First-principles data

| Crystal | Functional | Remark | ΔH_rxn at 298 K [kJ/mol] |
|---|---|---|---|
| gas-phase reaction Hf(NEt2)4 + H2O → Hf(NEt2)3(OH) + HNEt2 | r²SCAN-D4//PBE0-D3(BJ) | not checked against measurements | -70.8 |
| gas-phase reaction RuCp(allyl)(CO) + NH3 → Ru(allyl)(NH2)(CO) + CpH | ωB97M(2)//PBE0-D3(BJ) | not checked against measurements | 250.9 |